Task: estimate the rev-vdW-DF2 result for Hf2CN (space group No. 12).
Answer: DOS within ~0.2 eV of E_F 0.227 states/eV per atom

Q: What does DFT-PBE give for the (100) surface of CoCu (space group C2/m) (12.3 Å film)?
A: The DOS within ~0.2 eV of E_F is 0.893 states/eV per atom, the DOS spin polarization near E_F is -63.72 % and the maximum local spin moment is 1.692 μ_B.

Task: estimate the DFT-PBE result for a (11-20)-oriented surface of ordered W0.5Mo0.5N (space group No. 156) (7.3 Å thin film).
Answer: DOS within ~0.2 eV of E_F 0.469 states/eV per atom

Q: What does DFT-PBE give for CoNiGe2Si2 (space group No. 166)?
A: The DOS within ~0.2 eV of E_F is 0.204 states/eV per atom.

Task: estimate the DFT-PBE result for a (001)-oriented surface of HfZr2N3 (space group No. 139) (13.6 Å thin film).
Answer: DOS within ~0.2 eV of E_F 0.322 states/eV per atom

Q: What does DFT-PBEsol give for TiTaCoAl3 (space group No. 38)?
A: The DOS within ~0.2 eV of E_F is 0.738 states/eV per atom, the DOS spin polarization near E_F is -16.84 % and the maximum local spin moment is 0.606 μ_B.

Q: What does DFT-PBEsol give for the (10-10) surface of Y2In (space group P63/mmc) (18.5 Å film)?
A: The DOS within ~0.2 eV of E_F is 1.131 states/eV per atom.

Task: estimate the DFT-PBEsol result for YAuGe (space group P63mc).
Answer: DOS within ~0.2 eV of E_F 0.248 states/eV per atom

Task: estimate the DFT-PBE result for a (001)-oriented surface of Li2AgSn2 (space group No. 141) (5.0 Å thin film).
Answer: DOS within ~0.2 eV of E_F 0.646 states/eV per atom

Q: What does DFT-PBE give for the (010) surface of PtAuSn8 (space group C222) (17.6 Å film) (remark: doubtful)?
A: The DOS within ~0.2 eV of E_F is 0.470 states/eV per atom.

Task: estimate the DFT-PBEsol result for a (001)-oriented surface of δ-HfN (11.3 Å thin film).
Answer: DOS within ~0.2 eV of E_F 0.316 states/eV per atom

Q: What does PBE+D3(BJ) give for the (100) surface of epsilon-Ag3Sn (space group Pmmn) (12.2 Å film)?
A: The DOS within ~0.2 eV of E_F is 0.288 states/eV per atom.

Q: What does PW91 give for a (11-20)-oriented surface of ordered Hf0.5Zr0.5C (space group No. 187) (8.3 Å thin film)?
A: The DOS within ~0.2 eV of E_F is 0.381 states/eV per atom.

Task: estimate the DFT-PBEsol result for a (10-10)-oriented surface of yuanjiangite (AuSn) (7.5 Å thin film) (remark: doubtful).
Answer: DOS within ~0.2 eV of E_F 0.576 states/eV per atom

Q: What does DFT-PBE give for a (001)-oriented surface of PtPd2 (space group No. 139) (11.9 Å thin film)?
A: The DOS within ~0.2 eV of E_F is 2.048 states/eV per atom.

Q: What does DFT (LDA) give for a (11-20)-oriented surface of Ti2CO (space group No. 166) (7.5 Å thin film)?
A: The DOS within ~0.2 eV of E_F is 0.457 states/eV per atom.

Task: estimate the DFT-PBE result for tetragonal BaFe2As2 (remark: doubtful).
Answer: DOS within ~0.2 eV of E_F 0.651 states/eV per atom

Task: estimate the DFT (LDA) result for a (010)-oriented surface of ordered Ta0.5Nb0.5WMo (space group No. 38) (9.0 Å thin film).
Answer: DOS within ~0.2 eV of E_F 0.722 states/eV per atom

Q: What does DFT (LDA) give for the (110) surface of bcc Fe (space group Im-3m) (9.9 Å film)?
A: The DOS within ~0.2 eV of E_F is 1.162 states/eV per atom, the DOS spin polarization near E_F is 20.79 % and the maximum local spin moment is 2.479 μ_B.

Q: What does r2SCAN+SOC give for the (110) surface of LaPtGe (space group I41md) (6.0 Å film)?
A: The DOS within ~0.2 eV of E_F is 0.627 states/eV per atom.

Q: What does DFT-PBE give for ScTaGaAl (space group No. 25)?
A: The DOS within ~0.2 eV of E_F is 0.634 states/eV per atom and the mean Fermi velocity ⟨v_F⟩ is 3.923 10⁵ m/s.

Q: What does DFT-PBEsol give for a (001)-oriented surface of MoCo2B4 (space group No. 71) (18.5 Å thin film)?
A: The DOS within ~0.2 eV of E_F is 0.353 states/eV per atom.

Task: estimate the DFT-PBEsol result for a (001)-oriented surface of MnP-type NiSi (space group No. 62) (8.3 Å thin film).
Answer: DOS within ~0.2 eV of E_F 0.475 states/eV per atom

Task: estimate the PBE+SOC result for a (111)-oriented surface of fcc Au (11.7 Å thin film).
Answer: DOS within ~0.2 eV of E_F 0.321 states/eV per atom

Task: estimate the vdW-DF-C09 result for a thin film exposing the (100) face of VO2 (roughly 11 Å in thickness, outermost O sites occupied by S).
Answer: DOS within ~0.2 eV of E_F 0.487 states/eV per atom, DOS spin polarization near E_F 70.55 % and maximum local spin moment 1.226 μ_B

Q: What does optB88-vdW give for the (111) surface of L12 TaIr3 (space group Pm-3m) (4.5 Å film)?
A: The DOS within ~0.2 eV of E_F is 1.110 states/eV per atom.

Q: What does PBE+D3(BJ) give for a 2D sheet of HfZr2Se5Te (space group No. 8) (N = 2 layers) (remark: doubtful: the average over energy may be far from the value at the Fermi level itself, and can even change the other way)?
A: The DOS within ~0.2 eV of E_F is 0.131 states/eV per atom.

Q: What does DFT-r2SCAN give for a (101)-oriented surface of LaRu2P2 (space group No. 139) (3.8 Å thin film)?
A: The DOS within ~0.2 eV of E_F is 0.985 states/eV per atom.

Q: What does vdW-DF-cx give for AgCuIn4 (space group No. 97)?
A: The DOS within ~0.2 eV of E_F is 0.413 states/eV per atom.

Q: What does DFT-PBEsol give for a (110)-oriented surface of RuNiGe2 (space group No. 123) (8.5 Å thin film)?
A: The DOS within ~0.2 eV of E_F is 0.653 states/eV per atom.

Task: estimate the PBE+D3(BJ) result for the (101) surface of CuO (space group P42/mmc) (5.1 Å film).
Answer: DOS within ~0.2 eV of E_F 0.636 states/eV per atom

Task: estimate the DFT-r2SCAN result for the (010) surface of PtNiGeSi (space group P21/m) (3.5 Å film).
Answer: DOS within ~0.2 eV of E_F 0.357 states/eV per atom